First-principles data

compound & case & theory & shortest bond from adsorbate Mo to surface Ni [Å] \\
\hline
MoCl5 adsorbed on bare Ni(111) & coverage 1.20 per nm², intact & vdW-DF2 & 2.47 \\